Q: What does r2SCAN+U give for Fr2LiCr3F12 (space group R-3m)?
A: The atomic volume is 15.2 Å^3/atom.